Computed values

- Al3As3In2P2 (#44): GGA-PBE (remark: doubtful: it includes the strain energy of another functional's geometry) enthalpy of mixing ΔH_mix from the Imm2 end members In2Al3P5 and In2Al3As5 3.671 meV atom⁻¹